First-principles data

Calculations on the reaction NH2* + Hhfac → hfac* + NH3 (Hhfac = hexafluoroacetylacetone (enol)) on amorphous Si3N4 with 4.3 NH2 and 4.3 NH per nm² (1.16 nm² cell) with rev-vdW-DF2//r²SCAN+rVV10 (remark: r2SCAN+rVV10 missed its lab check on barriers; a lower path may exist; its edge-sharing tetrahedra may be unusually reactive; one patch of a glass that a learned potential made; the slab has a lower form) yield a surface reaction barrier starting from the adsorbed state of 0.73 eV and an apparent activation energy relative to the separated reactants of 0.01 eV.
With r²SCAN+rVV10, we obtain for the reaction Si3H8(g) → SiH(SiH3)2* + H* (dissociative adsorption) at the two atoms of the upper terrace's last dimer (bare Si and bare Si) on clean 2×1-reconstructed Si(001) surface containing rebonded SB steps (periodic surface cell, 4.73 nm²) (remark: this method missed its lab check on barriers; the steps were kept buckled, though a level form with spins is lower in some methods) a barrier height referenced to the adsorbed state of 0.53 eV, a TS energy vs. separated reactants of -0.33 eV, a reverse barrier of 2.13 eV and a maximum uphill energy along the reaction pathway, from any state to any later one of 0.53 eV.
Calculations on the reaction O-AlMe2* + O → O-AlMe(CH2)* + OH (hydrogen abstraction by a radical; following O-H* + AlMe3 → O-AlMe2* + CH4; the grafted Al is bonded to one O and one OH of the surface) on SiO2(101) surface (α-cristobalite) bearing 4.9 OH/nm² as single silanols (periodic surface cell, 1.63 nm²) with RPBE//r²SCAN+rVV10 (remark: not checked against measurements) yield a barrier height referenced to the adsorbed state of 0.03 eV and a TS energy vs. separated reactants of -0.38 eV.
Calculations on the reaction H* + H* → H2(g) (recombinative desorption) at the two atoms of one dimer (Si-H and Si-H) on H-passivated Si(001)-(2×1) with a single Ge atom in the closest equivalent top-layer position that has no bond to the reaction site (periodic surface cell, 2.36 nm²) with HSE06-D3(BJ)//r²SCAN+rVV10 with a ωB97M-V cluster correction (remark: r2SCAN+rVV10 missed its lab check on barriers) yield an activation energy Ea of 2.86 eV and an energy barrier of the reverse surface reaction, from adsorbed products of 0.64 eV.
With optB88-vdW//r²SCAN+rVV10, we obtain for the reaction C3H9OSi* + H* → C3H10OSi at a full inhibitor layer of (diethylamino)trimethylsilane (bound by SiMe3(NEt2) + H* → SiC3H9* + C4H11N; 2.7 per nm²) on a-Al2O3 (7.2 OH/nm²) (simulation cell cross-section 1.11 nm²) (remark: r2SCAN+rVV10 missed its lab check on layers' densities and losses; one patch of a glass that a learned potential made; the slab has a lower form) a reaction barrier of 0.40 eV, a reaction energy to the adsorbed products of 0.23 eV, an overall reaction energy to the desorbed, non-interacting products of 1.41 eV and a desorption energy E_des of the gas-phase product of 1.19 eV.
With HSE06-D3(BJ)//r²SCAN+rVV10, we obtain for the etch step NF3(g) → 2 F (each on 1 Hf) + NF (on 1 O) (NF3 breaking its N-F bond) on bare amorphous HfO2 surface (1.19 nm^2 surface supercell) (remark: not checked against measurements; one patch of a glass that a learned potential made) an E(TS) − E(adsorbed state) of 0.36 eV, an ETS relative to the separated reactants of -0.11 eV, a reverse barrier of 4.74 eV and an effective activation energy Ea,eff (largest uphill climb from any state to a later one) of 0.36 eV.
Calculations on the reaction hexyne → C6H10* (in which its C bonds to the surface's N; hexyne = 3-hexyne) on bare TiN(100) (1.16 nm² cell) with rev-vdW-DF2//r²SCAN+rVV10 (remark: r2SCAN+rVV10 missed its lab check on barriers) yield a surface reaction barrier starting from the adsorbed state of 0.82 eV and an apparent activation energy relative to the separated reactants of 0.07 eV.
Calculations on the etch step *TiF + *O + HF(g) + H2O(g) → *TiF-F + *O-H + H2O(g) (HF splitting its H-F bond over TiF and O, with H2O as the proton's relay) on fluorinated anatase TiO2(001), with 4.7 terminal F per nm² (1.28 nm^2 surface supercell) with RPBE//r²SCAN+rVV10 (remark: not checked against measurements; a barrierless path may exist; a higher saddle may lie on the way; the saddle covers only a later part of the step) yield an activation barrier relative to the initial state of 0.11 eV, an ETS relative to the separated reactants of -0.11 eV and a largest cumulative energy rise from any state to a later one on the reaction and desorption pathway of 0.31 eV.